Calculated properties

Task: estimate the r²SCAN result for V2Fe3 (space group I4/mmm).
Answer: spectral reflectance R(λ) at 450 nm 52 %, spectral reflectance R(λ) at 550 nm 49 %, spectral reflectance R(λ) at 633 nm 50 % and spectral reflectance R(λ) at 650 nm 51 %

Task: estimate the r²SCAN result for Mg2Pt4AlSi3 (space group P-4m2).
Answer: spectral reflectance R(λ) at 450 nm 50 %, spectral reflectance R(λ) at 550 nm 54 %, spectral reflectance R(λ) at 633 nm 54 % and spectral reflectance R(λ) at 650 nm 56 %

Task: estimate the r²SCAN result for YSc2Ga9 (space group P4/mmm).
Answer: spectral reflectance R(λ) at 450 nm 70 %, spectral reflectance R(λ) at 550 nm 71 %, spectral reflectance R(λ) at 633 nm 68 % and spectral reflectance R(λ) at 650 nm 68 %

Q: What does r²SCAN give for MnNi4Zn3 (space group R-3m)?
A: The spectral reflectance R(λ) at 450 nm is 46 %, the spectral reflectance R(λ) at 550 nm is 55 %, the spectral reflectance R(λ) at 633 nm is 57 % and the spectral reflectance R(λ) at 650 nm is 57 %.

Task: estimate the r²SCAN result for Sc6Ge2SiS3 (space group C2/m).
Answer: spectral reflectance R(λ) at 450 nm 38 %, spectral reflectance R(λ) at 550 nm 44 %, spectral reflectance R(λ) at 633 nm 44 % and spectral reflectance R(λ) at 650 nm 44 %

Task: estimate the r²SCAN result for CaCu2In5 (space group Immm).
Answer: spectral reflectance R(λ) at 450 nm 69 %, spectral reflectance R(λ) at 550 nm 73 %, spectral reflectance R(λ) at 633 nm 74 % and spectral reflectance R(λ) at 650 nm 74 %

Task: estimate the r²SCAN result for Ag2Au4Ga (space group Cmmm).
Answer: spectral reflectance R(λ) at 450 nm 60 %, spectral reflectance R(λ) at 550 nm 66 %, spectral reflectance R(λ) at 633 nm 67 % and spectral reflectance R(λ) at 650 nm 71 %

Task: estimate the r2SCAN+rVV10 result for InZrTe2 (space group P-3m1).
Answer: spectral reflectance R(λ) at 450 nm 33 %, spectral reflectance R(λ) at 550 nm 31 %, spectral reflectance R(λ) at 633 nm 42 % and spectral reflectance R(λ) at 650 nm 43 %

Q: What does r²SCAN give for YOsB2 (space group Pnma)?
A: The spectral reflectance R(λ) at 450 nm is 44 %, the spectral reflectance R(λ) at 550 nm is 48 %, the spectral reflectance R(λ) at 633 nm is 49 % and the spectral reflectance R(λ) at 650 nm is 49 %.

Task: estimate the r²SCAN result for TaNb2Mo (space group P4/mmm).
Answer: spectral reflectance R(λ) at 450 nm 56 %, spectral reflectance R(λ) at 550 nm 56 %, spectral reflectance R(λ) at 633 nm 58 % and spectral reflectance R(λ) at 650 nm 58 %

Task: estimate the r²SCAN result for BaRh3Cu2 (space group P6/mmm).
Answer: spectral reflectance R(λ) at 450 nm 56 %, spectral reflectance R(λ) at 550 nm 62 %, spectral reflectance R(λ) at 633 nm 68 % and spectral reflectance R(λ) at 650 nm 68 %

Task: estimate the r2SCAN+rVV10 result for Ag2SbTe3 (space group Immm).
Answer: spectral reflectance R(λ) at 450 nm 64 %, spectral reflectance R(λ) at 550 nm 60 %, spectral reflectance R(λ) at 633 nm 58 % and spectral reflectance R(λ) at 650 nm 58 %

Q: What does r²SCAN give for MgHfZn3 (space group Cmcm)?
A: The spectral reflectance R(λ) at 450 nm is 60 %, the spectral reflectance R(λ) at 550 nm is 56 %, the spectral reflectance R(λ) at 633 nm is 60 % and the spectral reflectance R(λ) at 650 nm is 60 %.

Task: estimate the r²SCAN result for ordered Mg0.5Zn0.5HfRh2 (space group R-3m).
Answer: spectral reflectance R(λ) at 450 nm 45 %, spectral reflectance R(λ) at 550 nm 35 %, spectral reflectance R(λ) at 633 nm 59 % and spectral reflectance R(λ) at 650 nm 61 %

Task: estimate the r²SCAN result for Ba2Au3InGa4 (space group P-4m2).
Answer: spectral reflectance R(λ) at 450 nm 50 %, spectral reflectance R(λ) at 550 nm 61 %, spectral reflectance R(λ) at 633 nm 61 % and spectral reflectance R(λ) at 650 nm 60 %

Q: What does r²SCAN give for Zr2NiSn (space group P21/m)?
A: The spectral reflectance R(λ) at 450 nm is 44 %, the spectral reflectance R(λ) at 550 nm is 43 %, the spectral reflectance R(λ) at 633 nm is 44 % and the spectral reflectance R(λ) at 650 nm is 45 %.

Task: estimate the r²SCAN result for La2Pd3Ge4Si (space group P-4m2).
Answer: spectral reflectance R(λ) at 450 nm 50 %, spectral reflectance R(λ) at 550 nm 54 %, spectral reflectance R(λ) at 633 nm 54 % and spectral reflectance R(λ) at 650 nm 55 %

Task: estimate the r²SCAN result for Pr4C2Cl5 (space group Immm).
Answer: spectral reflectance R(λ) at 450 nm 34 %, spectral reflectance R(λ) at 550 nm 29 %, spectral reflectance R(λ) at 633 nm 30 % and spectral reflectance R(λ) at 650 nm 29 %

Task: estimate the r²SCAN result for β-CoGa.
Answer: spectral reflectance R(λ) at 450 nm 42 %, spectral reflectance R(λ) at 550 nm 47 %, spectral reflectance R(λ) at 633 nm 49 % and spectral reflectance R(λ) at 650 nm 49 %

Task: estimate the r²SCAN result for BaMg2Ag4Zn (space group R-3m).
Answer: spectral reflectance R(λ) at 450 nm 72 %, spectral reflectance R(λ) at 550 nm 63 %, spectral reflectance R(λ) at 633 nm 75 % and spectral reflectance R(λ) at 650 nm 77 %

Task: estimate the r²SCAN result for TiNbMn (space group Imma).
Answer: spectral reflectance R(λ) at 450 nm 54 %, spectral reflectance R(λ) at 550 nm 61 %, spectral reflectance R(λ) at 633 nm 62 % and spectral reflectance R(λ) at 650 nm 62 %

Task: estimate the r²SCAN result for Pt6AlGe (space group P4/mmm).
Answer: spectral reflectance R(λ) at 450 nm 64 %, spectral reflectance R(λ) at 550 nm 60 %, spectral reflectance R(λ) at 633 nm 61 % and spectral reflectance R(λ) at 650 nm 61 %

Task: estimate the r²SCAN result for LaRhBi (space group P-62m).
Answer: spectral reflectance R(λ) at 450 nm 49 %, spectral reflectance R(λ) at 550 nm 48 %, spectral reflectance R(λ) at 633 nm 49 % and spectral reflectance R(λ) at 650 nm 48 %

Q: What does r²SCAN give for La4Mg3Sn (space group R-3m)?
A: The spectral reflectance R(λ) at 450 nm is 56 %, the spectral reflectance R(λ) at 550 nm is 55 %, the spectral reflectance R(λ) at 633 nm is 56 % and the spectral reflectance R(λ) at 650 nm is 57 %.

Q: What does r²SCAN give for Ni2PtGa (space group P4/mmm)?
A: The spectral reflectance R(λ) at 450 nm is 62 %, the spectral reflectance R(λ) at 550 nm is 65 %, the spectral reflectance R(λ) at 633 nm is 67 % and the spectral reflectance R(λ) at 650 nm is 67 %.

Task: estimate the r²SCAN result for AuGe5Se4 (space group I4/mmm).
Answer: spectral reflectance R(λ) at 450 nm 68 %, spectral reflectance R(λ) at 550 nm 73 %, spectral reflectance R(λ) at 633 nm 70 % and spectral reflectance R(λ) at 650 nm 69 %

Task: estimate the r²SCAN result for Ba2Ir3 (space group Cmce).
Answer: spectral reflectance R(λ) at 450 nm 53 %, spectral reflectance R(λ) at 550 nm 52 %, spectral reflectance R(λ) at 633 nm 54 % and spectral reflectance R(λ) at 650 nm 54 %

Q: What does r²SCAN give for Sc3RhGa2AlGe2 (space group Amm2)?
A: The spectral reflectance R(λ) at 450 nm is 54 %, the spectral reflectance R(λ) at 550 nm is 48 %, the spectral reflectance R(λ) at 633 nm is 49 % and the spectral reflectance R(λ) at 650 nm is 50 %.

Task: estimate the r²SCAN result for Y2Ni5B4 (space group C2/m).
Answer: spectral reflectance R(λ) at 450 nm 45 %, spectral reflectance R(λ) at 550 nm 46 %, spectral reflectance R(λ) at 633 nm 54 % and spectral reflectance R(λ) at 650 nm 55 %

Task: estimate the r²SCAN result for YRuIrSi2 (space group I-4m2).
Answer: spectral reflectance R(λ) at 450 nm 40 %, spectral reflectance R(λ) at 550 nm 45 %, spectral reflectance R(λ) at 633 nm 47 % and spectral reflectance R(λ) at 650 nm 48 %

Q: What does r²SCAN give for BaCo2Al9 (space group P6/mmm)?
A: The spectral reflectance R(λ) at 450 nm is 54 %, the spectral reflectance R(λ) at 550 nm is 59 %, the spectral reflectance R(λ) at 633 nm is 60 % and the spectral reflectance R(λ) at 650 nm is 60 %.

Q: What does r²SCAN give for NiZn2 (space group Cmcm)?
A: The spectral reflectance R(λ) at 450 nm is 48 %, the spectral reflectance R(λ) at 550 nm is 57 %, the spectral reflectance R(λ) at 633 nm is 62 % and the spectral reflectance R(λ) at 650 nm is 63 %.